formula	space group	system	functional	remark	result
rutile GeO2	P4_2/mnm	V_Ge-mediated Nb_Ge diffusion, path: the lowest for long-range travel along one line, charge -3	DFT-PBEsol	a rival form or path lies close; not checked against measurements	activation volume for migration (positive when the barrier increases with pressure) 7.5 Å3; biaxial strain sensitivity of the activation energy for migration, (001) plane, tension positive -152 meV/%; minimum strain derivative of the migration barrier over orientations, uniaxial stress along [100] (tensile strain positive) -52 meV/%; max. dE_m/dε over orientations (uniaxial stress ∥ [100], tensile ε > 0) -24 meV/%
theta-Al2O3	-	Sn interstitial migration, path: the lowest for long-range travel along one line, charge 0	DFT-r2SCAN	a rival form or path lies close; not checked against measurements	activation volume for migration (positive when the barrier increases with pressure) 3.1 Å3; biaxial strain sensitivity of the activation energy for migration, (001) plane, tension positive 3 meV/%; change in migration barrier per unit tensile strain, uniaxial stress along [100] -29 meV/%
GaAs	-	He interstitial migration, path: the lowest for long-range travel, charge 0	DFT-r2SCAN	this method missed its lab check	activation volume for migration (positive when the barrier increases with pressure) 2.8 Å3; biaxial strain sensitivity of the activation energy for migration, (001) plane, tension positive -15 meV/%; minimum strain derivative of the migration barrier over orientations, uniaxial stress along [110] (tensile strain positive) -24 meV/%; max. dE_m/dε over orientations (uniaxial stress ∥ [110], tensile ε > 0) 10 meV/%
wurtzite BeO	P63mc	F migration by the interstitial mechanism, path: the lowest for long-range travel, charge +1	DFT-HSE06	a rival form or path lies close; not checked against measurements	activation volume for migration (positive when the barrier increases with pressure) -0.4 Å3; biaxial strain sensitivity of the activation energy for migration, (001) plane, tension positive 70 meV/%; minimum strain derivative of the migration barrier over orientations, uniaxial stress along [100] (tensile strain positive) -13 meV/%; max. dE_m/dε over orientations (uniaxial stress ∥ [100], tensile ε > 0) 105 meV/%
GaP	-	Ge interstitial migration, path: the lowest for long-range travel, charge +2	DFT-HSE06	a rival form or path lies close; not checked against measurements	activation volume for migration (positive when the barrier increases with pressure) 3.0 Å3; minimum ∂Em/∂ε_biax over orientations, (001) plane, tensile strain positive -25 meV/%; dE_m/dε for in-plane biaxial strain, (001) plane (ε > 0 in tension, max. over orientations) -8 meV/%; minimum strain derivative of the migration barrier over orientations, uniaxial stress along [110] (tensile strain positive) -65 meV/%; max. dE_m/dε over orientations (uniaxial stress ∥ [110], tensile ε > 0) 41 meV/%